Simulation summary

We ran r2SCAN+rVV10 shifted to the HSE06 gap on TaIrSe4 in Pmn21 and found that its refractive index at 589 nm (along a) is 3.80, its refractive index at 589 nm (along b) is 3.84 and its refractive index at 589 nm (along c) is 3.64. When PdNbTi2 in P4/mmm, #123 is calculated with r2SCAN, the mean Bader charge (Ti) is 1.05 e, the mean Bader charge (Nb) is -0.65 e and the mean Bader charge (Pd) is -1.45 e.